- [Ti(OH)₃(H₂O)₃] in aqueous solution, octahedral, doublet: ωB97M-V/SMD//B3LYP-D4 with 12 explicit outer waters average total IAO charge on the outer-sphere water molecules -0.08 e
- surface reaction Ta(NH₃)I₄* → TaI₄* + NH₃* on the N termination of ε-phase TaN(101̄1): harmonic transition-state theory on optB88-vdW//rev-vdW-DF2 (remark: the same calculation in rev-vdW-DF2 missed its lab check on barriers) log10 k_f(200 °C) in s⁻¹ 8.8, log10 k_f(300 °C) in s⁻¹ 9.7, log10 k_f(400 °C) in s⁻¹ 10.3, log10 of the site-normalized backward rate constant in s⁻¹ at unit coverages, 300 °C 3.8
- gas-phase dissociative electron attachment e⁻ + ZrCp(NH2)2 → Zr(NH2)2 + Cp⁻: ωB97M-V//ωB97X-D3(BJ) (remark: not checked against measurements; a ground state's spin is unsure; spin-contaminated) E_th (thermochemical, 0 K) 2.82 eV
- zinc-blende silicon carbide, Cr(Si), charge +2, no free-carrier scattering, 1e20 defects/cm³: HSE06 (partly with r2SCAN force constants) + T-matrix and Boltzmann transport (remark: the same calculation in r2SCAN missed its lab check on dopants that give free carriers; from a small supercell, whose images affect the defect strongly) average phonon-defect relaxation rate 1/τ at 2 THz, mass mismatch only 0.051 ns⁻¹, average phonon-defect relaxation rate 1/τ at 3 THz, mass mismatch only 0.30 ns⁻¹, average phonon-defect relaxation rate 1/τ at 4 THz, mass mismatch only 1.2 ns⁻¹, average phonon-defect relaxation rate 1/τ at 6 THz, mass mismatch only 14 ns⁻¹, average phonon-defect relaxation rate 1/τ at 8 THz, mass mismatch only 77 ns⁻¹, average phonon-defect relaxation rate 1/τ at 12 THz, mass mismatch only 37 ns⁻¹
- gas-phase reaction LaF3 → LaF2 + F: a collision-limit estimate on ωB97M-V//PBE0-D3(BJ) (remark: not checked against measurements) common logarithm of an upper bound on the high-pressure-limit rate constant in s⁻¹ at 200 °C -55.6, common logarithm of an upper bound on the high-pressure-limit rate constant in s⁻¹ at 300 °C -42.9, common logarithm of an upper bound on the high-pressure-limit rate constant in s⁻¹ at 400 °C -34.1
- O at an interstitial site in amorphous In-Ga oxide (In:Ga = 2:1 at. ratio), at a site where it rests at charge 0 as a peroxide ion, with O bonded to In at 2.14 Å, In at 2.15 Å, and O bonded to In at 2.27 Å, In at 2.28 Å, In at 2.63 Å, Fermi level at the conduction band minimum, against ½O2: DD-PBE0 (remark: a learned potential made the glass; not checked against measurements, and a related check on crystals missed; one site in one model; includes a lasting rearrangement of the glass) E_form, charge state 0 0.51 eV
- (110) rs-MgO/rs-BeO SL, 2 and 1 cation planes in turn, stress-free, space group P21/m, pseudocubic axes a ≤ b: DFT (LDA) (remark: the same calculation in r2SCAN+rVV10 missed its lab check) soft TO mode frequency for E ∥ a 411 cm^-1, soft TO mode frequency for E ∥ b 411 cm^-1, soft-mode frequency (E ∥ c) 300 cm^-1, soft-mode fraction of the ionic dielectric constant along a 0.28, fractional soft-mode contribution to ε_ion along b 0.28, soft-mode fraction of the ionic dielectric constant along c 0.14
- Cu(111) with an adatom, reaction Cu* + HI(g) + PMe3(g) → CuI(PMe3)(g) + 0.5 H2(g) at the added Cu atom (originally bonded to 3 Cu), 1.37 nm² cell: r2SCAN+rVV10 (remark: not checked against measurements) overall energy of reaction per atom etched -1.44 eV
- the first transition state in the aqueous cleavage of the P-O bond of PO(OH)2-OPO(OH)2 (a cluster model of phosphosilicate glass) by HF, 3 further explicit waters, etchant at 1 mol/L, associative path; at this point: P-F forms and H transfer: B3LYP-D4/C-PCM P–O_LG distance (LG: leaving group) 1.653 Å, abs(ν_imag) 184 cm^-1, P-F distance (forming bond) 2.093 Å, attack angle relative to the bond to the leaving group 170 °
- CH₂/TiN(100) with mixed N/Ti termination: rev-vdW-DF2 (remark: this method missed its lab check) formation energy referenced to gas-phase CH₄ and H₂ 1.90 eV
- zinc-blende boron nitride, Mgᵢ, charge +2, no free-carrier scattering, 1e20 defects/cm³: PBEsol (partly with r2SCAN force constants) + T-matrix and Boltzmann transport (remark: the same calculation in r2SCAN missed its lab check on dopants that give free carriers; the defect's scattering is probably a little low; from a small supercell, whose images affect the defect strongly) mean inverse phonon lifetime at 3 THz from defect-induced force-constant changes alone 0.88 ns⁻¹, mean inverse phonon lifetime at 4 THz from defect-induced force-constant changes alone 3.0 ns⁻¹, mean inverse phonon lifetime at 6 THz from defect-induced force-constant changes alone 20 ns⁻¹, mean inverse phonon lifetime at 8 THz from defect-induced force-constant changes alone 88 ns⁻¹, mean inverse phonon lifetime at 12 THz from defect-induced force-constant changes alone 360 ns⁻¹, mean inverse phonon lifetime at 16 THz from defect-induced force-constant changes alone 170 ns⁻¹
- adsorbed silicon atom on the Hf/Si-terminated (001) facet of HfSi₂ in the C49 structure, ideal cut: DFT (r2SCAN) (remark: this method missed its lab check on pure metals' adatoms; a lower path may exist; uses lower magnetic states in which it wasn't relaxed; this ideal face wouldn't be stable in equilibrium) E_m (⊥ [100]) 1.75 eV, migration barrier across [100] relative to the lowest metastable state on the path 1.33 eV
- an interstitial O2 molecule in amorphous In-Ga-Zn oxide (In:Ga:Zn = 1:2:1), at a site beside a void where it rests at charge 0 as a triplet O2 molecule, with O bonded to no metal, and O bonded to no metal, Fermi level at the conduction band minimum, against O2 gas: HISS (remark: a learned potential made the glass; not checked against measurements, and a related check on crystals missed; without dispersion; one site in one model) E_form, charge state 0 0.57 eV, E_form, charge state -1 -0.59 eV, E_form, charge state -2 -1.27 eV
- a free-standing (110) film of 6 cation layers cut from tetragonal (P42/nmc) HfO2, indexed on a 3.6 × 3.6 × 5.2 Å cell, in-plane lattice relaxed, with areas as cut, bare, held to its symmetry: r2SCAN+rVV10 (remark: not checked against measurements; keeps its phase only while its symmetry is held) avg. bond length of surface O (CN = 2) 2.02 Å, average Bader charge of 2-fold coordinated surface O -1.27 e, avg. bond length of surface O (CN = 4) 2.22 Å, average Bader charge of 4-fold coordinated surface O -1.33 e
- NH₃ on Ru(101̄5): rev-vdW-DF2 minimum bond length from adsorbed-species nitrogen to surface ruthenium 2.18 Å, maximum N–H bond distance in the adsorbate 1.03 Å
- N impurity replacing O at the 180° DW on (100) in the polar o-phase (Pca2_1) of HfO₂, with the tetragonal pattern reversed and the polar layers in register, charge -1, defect at (0.25, 0.25, 0.25) of the non-polar parent's cell, 4-fold O site, one defect per 51 Å² of wall, wall moving with oxygen crossing the cation plane: HSE06 on r2SCAN+rVV10 geometries (remark: not checked against measurements; uncorrected for its images' field, which can attract the wall) E_a for the wall step through the defect, easier direction 0.054 eV, E_a for the wall step through the defect, harder direction 0.189 eV, overall DW propagation barrier across the defect site (easier direction) 0.256 eV, highest overall energy barrier for domain-wall motion past the defect in the harder direction 0.258 eV
- baddeleyite (zirconium dioxide), As(Zr), charge -2, spin 1/2, about C1 symmetry, nucleus: O with 3 Zr at 2.05 to 2.16 Å, 2.42 Å from the atom with the most spin: DD-PBE0 on HSE06 geometries (remark: this charge is never the stable one; the sign means little, as η is near 1) ¹⁷O quadrupole coupling constant 0.68 MHz
- amorphous In-Ga-Zn-O (In:Ga:Zn = 5:1:3), In atom (bonded to 5 O; 3.12 Å from the defect) at interstitial H (charge -1; as a hydroxyl; nearest metals Ga at 2.4 Å, Ga at 2.5 Å, In at 2.6 Å, Zn at 3.0 Å and In at 3.1 Å): DFT (r2SCAN) (remark: not checked against measurements; a learned potential made the glass; it may ionize in a larger cell; metals trap two of the electrons, and in HSE06 such forms are almost never as stable as charge +1; includes a lasting rearrangement of the glass; without the cell's charged background, about 0.2 eV higher per unit of positive charge; with the core hole its sign may differ) initial-state In 1s binding energy relative to the average for indium in the defect-free film 0.22 eV, initial-state ΔBE(In 1s) vs. the same atom without the defect 0.06 eV
- the gas-phase reaction BiH2(OiPr) → BiH2 + OiPr: PBE0-D3(BJ) (remark: not checked against measurements) DH_298 (bond dissociation enthalpy) 221.8 kJ mol⁻¹, reaction entropy at 298 K and 1 bar 163 J/(mol K)
- S dopant at the coincident-lattice interphase boundary between Rh(111) and body-centred cubic Ta(110), one solute atom per 0.75 nm², matched at 6:5 surface cells, rotated by 19.5°, Ta strained by -0.4% and -2.4%: RPBE (remark: the same calculation in r2SCAN missed its lab check; an idealized interface, with no sites tried inside the Ta; the conductor would break within itself first) ΔW_sep per solute atom (Rice-Wang), solute on the Rh fracture surface, negative for embrittlement -2.42 eV
- WSi₂ (tungsten disilicide), (3 3 2̄) face, C11b structure, unreconstructed, vicinal to (110), lowest-energy edge termination in PBEsol at midway chemical potentials, whose least coordinated atom is Si with 5 neighbours, with 1 more Si atom per period than the crystal and its terraces would have: RPBE on rescaled PBEsol geometries (remark: not checked against measurements) electron work function 4.2 eV
- amorphous In-Ga-Zn oxide (In:Ga:Zn = 2:3:1), metal with a share of the trapped electrons at an O vacancy (charge 0): DFT (r2SCAN) (remark: such values missed their lab check; a learned potential made the glass) average magnitude of C_Q(⁷¹Ga) over 7 such Ga sites 19.7 MHz, ⁷¹Ga nuclear quadrupole coupling constant C_Q (smallest absolute value, 7 sites with Ga in that position) 5.4 MHz, upper end of the range of unsigned ⁷¹Ga quadrupole couplings C_Q at 7 such gallium sites 40.1 MHz, 1σ variability of the ⁷¹Ga QCC magnitude (C_Q) among 7 Ga sites 11.4 MHz
- As occupying a single Si vacancy 3.1 Å below the δ-Ni₂Si(100) surface with Ni termination, axes b < a < c: r2SCAN+rVV10 on rescaled rev-vdW-DF2 geometries (remark: the same calculation in rev-vdW-DF2 missed its lab check on pure metals; the clean slab may be magnetic; run without spin, though it may be magnetic) substitutional incorporation energy (As source: gaseous AsH₃ minus 3/2 H₂, Si sink: crystalline Si) 0.42 eV
- step CH₃OH* + F* → CH₃O* + HF* on Mo(110) with a preadsorbed F coverage of 7.1 nm⁻², 1.12 nm² cell: harmonic transition-state theory on optB88-vdW//rev-vdW-DF2 (remark: the same calculation in rev-vdW-DF2 missed its lab check on clean surfaces' barriers; the layer rearranges into a higher form than its reference, and a lower one may exist) log10 k_fwd (s⁻¹ per site, unit coverages) at 200 °C 10.0, log10 k_fwd (s⁻¹ per site, unit coverages) at 300 °C 10.8, log10 k_fwd (s⁻¹ per site, unit coverages) at 400 °C 11.4
- B-substituted RuAl(110) (one Al replaced in the terminating Al/Ru plane): BEEF-vdW on rescaled rev-vdW-DF2 geometries (remark: the same calculation in rev-vdW-DF2 missed its lab check on pure metals) substitutional incorporation energy (B source: gaseous BH₃ minus 3/2 H₂, Al sink: crystalline Al) 0.60 eV, energy of segregation from the corresponding site 4.2 Å deep to this site (negative if favorable) -0.61 eV
- amorphous In-Ga-Zn-O (In:Ga:Zn = 4:2:3), O atom (bonded to 4 Zn; 3.75 Å from the defect) at an O vacancy holding one H (charge +1; as H on metal; the missing O was bonded to 1 In, 1 Ga and 1 Zn; nearest metals Ga at 2.0 Å, Zn at 2.0 Å, In at 2.2 Å, In at 3.2 Å and In at 3.3 Å): LAK on r2SCAN geometries (remark: such values missed their lab check; a learned potential made the glass; includes a lasting rearrangement of the glass) ¹⁷O quadrupolar coupling constant C_Q 1.47 MHz
- α-cristobalite SiO2(101) with 4.9 single silanols per nm², reaction O-SiH(NMe2)2* + O3 → O-Si(NMe2)2(OOOH)* (oxidant's insertion; following O-H* + SiH(NMe2)3 → O-SiH(NMe2)2* + HNMe2; the grafted Si is bonded to one O of the surface), 1.63 nm² cell: transition-state theory on ωB97M-V//r2SCAN+rVV10 (remark: not checked against measurements; one determinant describes ozone poorly) log10(rate/s⁻¹) per free site from the gas at 1 Torr, 100 °C -0.7, log10(rate/s⁻¹) per free site from the gas at 1 Torr, 200 °C 0.0, log10(rate/s⁻¹) per free site from the gas at 1 Torr, 300 °C 0.5, log10(rate/s⁻¹) per free site from the gas at 1 Torr, 400 °C 0.9, log10 of the rate coefficient in s⁻¹ for crossing the barrier out of the adsorbed state at 100 °C 9.4
- amorphous In-Ga-Zn-O (In:Ga:Zn = 1:1:4), O atom (neighbours Zn at 2.01 Å (which has 4 O), Zn at 2.03 Å (4 O), In at 2.14 Å (5 O), In at 2.22 Å (5 O)), defect-free, quenched sample 1, 1 eV broadening, energy scale calibrated to ZnO's measured peak: LAK with a full core hole on r2SCAN geometries (remark: such values missed their lab check; a learned potential made the glass) oxygen K-edge photoabsorption onset (defined by σ reaching 0.25 Mb) 531.88 eV, E_centroid (O K-edge XAS, 528–548 eV) 538.00 eV, energy position E_max of the only O K-edge XAS maximum 535.5 eV
- bare Co(0001), surface Co atom (bonded to H and 9 Co; level with the adsorbate-free surface's top heavy atom; one of 3 alike) beside adsorbed atomic H, coverage 1.19 per nm²: PBEsol ΔSCF on r2SCAN+rVV10 geometries (remark: its calibration, in a metal, may not carry over; about the mean of a spin-split line) Co 2p3/2 binding energy (referenced to the Fermi level, calibrated to one measured line) 778.19 eV
- wurtzite AlN in P63mc, interstitial H next to interstitial H, charge 0, C3v symmetry, local vibrational mode: the 2nd highest of 3, a rattling of H2 mixed with its rotation, which is far from harmonic, 2-fold degenerate: PBEsol at r2SCAN's lattice harmonic vibrational frequency 1303 cm^-1
- HfAl in Cmcm, Hf(Al): RPBE + dilute-defect thermodynamics with r2SCAN vibrations (remark: not checked against measurements) log10 of the equilibrium defect site fraction (per lattice site) at 400 °C, on-stoichiometry -8.5, log10 of the equilibrium defect site fraction (per lattice site) at 400 °C, 0.2 at.% Al excess -14.2, log10 of the equilibrium defect site fraction (per lattice site) at 400 °C, 0.2 at.% Hf excess -2.7
- interstitial O in amorphous In-Ga-Zn oxide (In:Ga:Zn = 3:1:2), charge -2, as an oxide ion, with O bonded to Ga at 1.83 Å, Zn at 1.93 Å, In at 2.10 Å: DFT (r2SCAN) (remark: a learned potential made the glass) highest harmonic vibrational frequency of the defect atoms (host fixed) 638 cm^-1, AIM charge q(O) of that atom -1.30 e